Computed values

cubic Pt<sub>3</sub>O<sub>4</sub> (space group Pm-3n, no. 223), r2SCAN-relaxed structure by r2SCAN + SOC => mean Fermi velocity 3.29 ×10⁵ m/s